- ordered GeS₁.₅Se₀.₅ (Pm): r2SCAN+rVV10 (remark: doubtful) mean electron effective mass 0.43 m_e
- RhAl (R-3m): r2SCAN meta-GGA volume 13.2 Å³/atom
- MgZrZn (P4/nmm): N12 density of states within about 0.2 eV of the Fermi level 0.537 states/eV per atom, shear modulus (Hill average) 45.21 GPa, Young's modulus (Hill average) 112.9 GPa, elastic constant C11 137.4 GPa, elastic constant C12 32.10 GPa, elastic constant C13 58.63 GPa
- BaSr2Zn3O6 (C2): AM05 volume 15.7 Å³/atom